Computed values

Compound, Case, Method, Remark, Bond length Ru-O [Å], Shortest bond length Ru-Ru [Å], Longest bond length Ru-Ru [Å], Bond length Ru-O (to the adsorbate) [Å]
"O-precovered Ru(0001) (0.25 ML, hcp sites, 2×2)", "surface Ru atom (bonded to O and 9 Ru, and to O of the adsorbate; 1.1 Å below the adsorbate-free surface's top heavy atom; one of 2 alike) beside intact adsorbed O2, adsorbed at a surface density of 0.99 × 10¹⁴ per cm²", r2SCAN+rVV10, "at best metastable, as a reacted form is lower", 2.03, 2.55, 2.87, 2.09